NiMnF6 (R-3) by r2SCAN+U+rVV10 → E_form -2.46 eV/atom
LiFe6Ge4 (R-3m) by r2SCAN → E_form -0.11 eV/atom
BiThTe2 (C2/m) by r2SCAN+rVV10 → E_form -0.92 eV/atom
HfTl2Br6 (P2_1/c) by r2SCAN+rVV10 → E_form -1.36 eV/atom
Tl3SF (Pnma) by r2SCAN+rVV10 → E_form -0.95 eV/atom
BiRhTb (F-43m) by r2SCAN → E_form -0.86 eV/atom
Hf2MnTe2 (I4/mmm) by r2SCAN+rVV10 → E_form -0.56 eV/atom
NbNaN2 (P6_3/mmc) by r2SCAN+rVV10 → E_form -1.02 eV/atom
TiSI (Pmmn) by r2SCAN+rVV10 → E_form -1.32 eV/atom
Zn4Sm3Li9 (P4/mmm) by r2SCAN → E_form -0.14 eV/atom
BaCsSb (Pnma) by r2SCAN → E_form -1.01 eV/atom
Co11Lu3B4 (P6/mmm) by r2SCAN → E_form -0.31 eV/atom